Calculated properties

Formula	Symmetry	Case	Functional	Remark	Result
Na2TcI6	R-3	Cl substituting for I, 1 in 24	r2SCAN+rVV10	-	a 7.466 angstrom; c-axis length 18.79 angstrom; average bond length at the dopant site (3 nearest neighbors) 2.643 angstrom; atomic volume change ΔΩ/Ω0 -1.274 %
double perovskite strontium aluminum tantalate	-	substitutional tellurium on the tantalum site (Te_Ta), 1 of 4 replaced	r²SCAN	-	a 7.816 angstrom; average bond length at the dopant site (6 nearest neighbors) 2.017 angstrom; atomic volume change ΔΩ/Ω0 0.850 %
In1 Mg5	C2/m	substitutional calcium on the magnesium site (Ca_Mg) (site 3 of 3), 1 of 45 replaced	r²SCAN	-	a 13.27 angstrom; b lattice parameter 4.515 angstrom; c-axis length 4.539 angstrom; average bond length at the dopant site (12 nearest neighbors) 3.269 angstrom; atomic volume change ΔΩ/Ω0 1.200 %
Lu1 O2	C2/m	substitutional calcium on the lutetium site (Ca_Lu), 1 of 8 replaced	r²SCAN	-	a 6.732 angstrom; b lattice parameter 3.585 angstrom; c-axis length 6.136 angstrom; average bond length at the dopant site (7 nearest neighbors) 2.376 angstrom; atomic volume change ΔΩ/Ω0 1.468 %
Cd1 Cu2 S1 Se3 Sn1	Cm	substitutional bismuth on the selenium site (Bi_Se) (site 2 of 2), 1 of 12 replaced	r²SCAN	-	a 8.147 angstrom; b lattice parameter 8.263 angstrom; c-axis length 7.014 angstrom; average bond length at the dopant site (4 nearest neighbors) 2.727 angstrom; atomic volume change ΔΩ/Ω0 1.827 %
Co1 Ge1 Pt1 Si1	Pmc2_1	substitutional gallium on the cobalt site (Ga_Co), 1 of 8 replaced	r²SCAN	-	a 3.498 angstrom; b lattice parameter 5.969 angstrom; c-axis length 5.404 angstrom; average bond length at the dopant site (10 nearest neighbors) 2.640 angstrom; atomic volume change ΔΩ/Ω0 1.938 %
triclinic CuWO4	P-1	Ca substituting for W, 1 in 4	HSE06	not the ground state	a 4.825 angstrom; b lattice parameter 5.105 angstrom; c-axis length 6.209 angstrom; average bond length at the dopant site (6 nearest neighbors) 2.298 angstrom; atomic volume change ΔΩ/Ω0 6.580 %
C1 N1 Ti2	P3m1	-	r²SCAN	-	a 3.026 angstrom; c-axis length 14.83 angstrom
Ga8 Ru3 Y3	C2/m	-	r²SCAN	-	a 13.17 angstrom; b lattice parameter 9.674 angstrom; c-axis length 4.165 angstrom
Al5 In1 P6	C222	-	r²SCAN	-	a 5.541 angstrom; b lattice parameter 16.61 angstrom; c-axis length 5.540 angstrom
Sc3Si5	P31m	Al substituting for Si (6-fold site), 1 in 15	r²SCAN	-	a 6.331 angstrom; c-axis length 3.877 angstrom; average bond length at the dopant site (2 nearest neighbors) 2.472 angstrom; atomic volume change ΔΩ/Ω0 1.021 %
Ag1 In1 Sn1	R3m	-	r²SCAN	-	a 3.486 angstrom; c-axis length 20.23 angstrom; density ρ 7.989 g/cm3; mean nearest-neighbour (NN) spacing 2.918 angstrom; shortest interatomic distance 2.905 angstrom